## neptunium iridium silicide NpIr₂Si₂ (space group P4/nmm), under uniaxial strain of +0.75% in the [001] direction
GGA-PBEsol results
remark: not the ground state
mean transverse strain ε_trans: -0.259 %